Compound  Space group  System  Method  Remark  Result
a-In–Ga–Zn–O with cation ratio In:Ga:Zn = 3:1:2  -  O atom (bonded to 1 In and 3 Zn; 3.30 Å from the defect) at an O vacancy holding one H (charge -1; as H on metal; the missing O was bonded to 3 In; nearest metals In at 1.5 Å, In at 2.2 Å, Ga at 2.5 Å, In at 2.7 Å and In at 3.5 Å)  r²SCAN  not checked against measurements; a learned potential made the glass; it may ionize in a larger cell; metals trap two of the electrons, and in HSE06 such forms are almost never as stable as charge +1; includes a lasting rearrangement of the glass; without the cell's charged background, about 0.2 eV higher per unit of positive charge; with the core hole its sign may differ  initial-state O 1s core-level shift (CLS) from the mean O binding energy in the defect-free film 0.30 eV; ΔE_B(O 1s, initial state) with respect to the same site in the defect-free cell -0.06 eV
H-transfer step from adsorbed CH3N(CH)CH3 to the Rh(111) surface, CH3N(CH)CH3* → CH3N(C)CH3* + H*  -  -  optB88-vdW//rev-vdW-DF2  not checked against measurements  reaction energy at infinite separation of the adsorbed species -0.50 eV
Cu2O  Pn-3m  In on Cu's site  DD-RSH-CAM  this charge state isn't settled  shortest In–O bond length, q = +1 2.19 angstrom; Δr(In) from the lattice site, q = +1 0.02 angstrom; shortest In–O bond length, q = 0 2.26 angstrom; Δr(In) from the lattice site, q = 0 0.29 angstrom
the aqueous equilibrium [In(H2O)6]³⁺ + C2H3N ⇌ [In(C2H3N)(H2O)5]³⁺ + H2O  -  ligand, in any protonation state: acetonitrile  ωB97M-V/SMD//B3LYP-D4 with 12 explicit outer waters  this method missed its lab check; the method's mean absolute error on like measurements is 1.8 log units  log stability constant (log₁₀ K) at 25 °C -0.8; standard molar Gibbs energy of reaction at 25 °C 4.6 kJ/mol
isolated W adatom on Cu(111) under 3% biaxial tensile strain  -  -  transition-state theory on r2SCAN+rVV10  not checked against measurements; only a scale, as the barrier is under 3 kT  hopping rate per path in the easiest direction at 25 °C 7.4e+11 s⁻¹; hopping rate per path in the easiest direction at 100 °C 8.5e+11 s⁻¹; hopping rate per path in the easiest direction at 250 °C 1e+12 s⁻¹; hopping rate per path in the easiest direction at 400 °C 1.1e+12 s⁻¹
the reaction CCHCO* → CHC* + CO* on Mo(110)  -  -  rev-vdW-DF2  not checked against measurements  reaction energy at infinite separation of the adsorbed species -0.60 eV
InGaZnO4 (indium gallium zinc oxide)  P2/m  iridium replacing gallium (Ir_{Ga}), Ga and Zn ordered in rows, charge +3, spin 1/2, about Cs symmetry, nucleus: In with 6 O at 2.12 to 2.31 Å, 3.71 Å from the atom with the most spin, mean of 2 alike  r2SCAN on HSE06 geometries  the isotropic part lacks core polarization  ¹¹⁵In isotropic hyperfine constant -33.1 MHz; b(¹¹⁵In) (A∥ = a + 2b) 2.36 MHz
AlN (aluminium nitride)  -  beryllium–vacancy defect pair (Be_{Al}–V_{Al}), in the most stable geometry along its diffusion pathway  HSE  the pair may not be bound; a rival form or path lies close; not checked against measurements  lowest principal elastic dipole moment at charge -4 and E_F = E_v (positive sign: defect expands the lattice) -22.1 eV; elastic dipole P_mid (intermediate eigenvalue, positive for outward expansion of the crystal), charge -4, E_F = VBM 22.8 eV; elastic dipole tensor, max. principal value (q = -4, E_F at VBM, > 0 for expansion) 23.7 eV
gas-phase DEA reaction BOCl2 + e⁻ → BOCl⁻ + Cl  -  -  B2GP-PLYP-D3(BJ)//ωB97X-D3(BJ)  not checked against measurements  thermodynamic energy threshold E_thr at 0 K 0.83 eV
the reaction Ta(N(CH3)2)5(g) + 3 Al(CH3CH(CH2)CH3)3(g) → Al3Ta(s) + 9/2 CH3CH(CH3)CH3(g) + 9/2 CH3C(CH2)CH3(g) + 5 CH3NCH2(g) + 5/2 H2(g)  -  -  r2SCAN+rVV10//rev-vdW-DF2  this method missed its lab check, putting depositions too far uphill  electronic contribution to the reaction energy 6.38 eV; free energy change of the reaction at 200 °C, 1 bar of each gas -3.72 eV; free energy change of the reaction at 300 °C, 1 bar of each gas -5.58 eV; free energy change of the reaction at 400 °C, 1 bar of each gas -7.44 eV
substrate-free HfO2 film with a thickness of 8 cation layers, cut parallel to the (110) plane of the polar Pca21 crystal  -  polar axis along c, 3 NH3 adsorbed on each surface per 36 Å² cell  LDA on r2SCAN+rVV10 geometries  not checked against measurements  surface energy (mean of both faces, relative to the crystal and free NH3 at 0 K) -0.03 J m-2; E − E_ref (ref.: bulk monoclinic P21/c with isolated NH3 at 0 K) 40.3 meV per cation; energy of the parent bulk crystal relative to the bulk monoclinic (P21/c) phase 48.6 meV per cation; average adsorption energy E_ads per NH3 molecule, referenced to the clean slab (negative if favourable) -1.444 eV
H/Si(001)-(2×1) (fully covered apart from the reacting sites)  -  band of the Si-Cl stretch of Cl bonded to Si (2 modes per cell) at the reacting site after the step SiH2Cl2(g) → SiH2Cl* + Cl* (at the two atoms of one dimer (bare Si and bare Sn)), in-plane cell area of 2.4 nm²  GGA-PBEsol  the product may have lower forms  intensity-weighted average harmonic wavenumber 528 1/cm
a-In–Ga–Zn–O with cation ratio In:Ga:Zn = 1:1:2  -  O atom (bonded to 2 In, 1 Ga and 1 Zn; 3.72 Å from the defect) at an O vacancy (charge 0; the missing O was bonded to 1 In, 1 Ga and 2 Zn; nearest metals Zn at 1.8 Å, Ga at 2.1 Å, In at 2.5 Å, Zn at 2.6 Å and Zn at 2.9 Å)  HSE06 on r2SCAN geometries  such values missed their lab check; a learned potential made the glass; the sign means little, as η is near 1  ¹⁷O quadrupole coupling C_Q (eQV_zz/h) -2.74 MHz
amorphous silicon oxycarbide with 9% C and no H (modelled as Si42C10O64)  -  reaction Si-O + NH3 → Si-NH2 + H-O of one molecule with one Si-O bond, at one 1.67 Å bond picked for a low transition state, with the attacked Si bonded to 4 O, and the leaving O to 2 Si at an angle of 158° to the bond  rev-vdW-DF2 on r2SCAN+rVV10 geometries  barely checked against measurements; the glass is a bond-switching model; probably about 0.2 eV too low, to judge by coupled cluster on molecules  relative TS energy ΔE_TS (w.r.t. the gas-phase reactant and guest-free glass) -0.25 eV
gas-phase oxidative addition Ru(tmm)(CO)2 + SiH2Cl2 → Ru(SiH2Cl)(tmm)Cl(CO)2  -  tmm: trimethylenemethane  ωB97M-V//ωB97X-D3(BJ)  -  κ_Eckart (highest TS, 100 °C) 1; κ_Eckart (highest TS, 200 °C) 1; κ_Eckart (highest TS, 300 °C) 1; κ_Eckart (highest TS, 400 °C) 1
amorphous In-Ga-Zn oxide (In:Ga:Zn = 2:2:1)  -  Zn atom (bonded to 4 O; to 3 O without the defect; 2.43 Å from the defect) at interstitial H (charge +1; as a hydroxyl; nearest metals Zn at 2.4 Å, Zn at 2.4 Å, In at 2.7 Å, In at 3.4 Å and Ga at 3.5 Å)  r²SCAN  such values missed their lab check; a learned potential made the glass  zinc-67 quadrupolar coupling C_Q -28.6 MHz; electric field gradient asymmetry parameter 0.54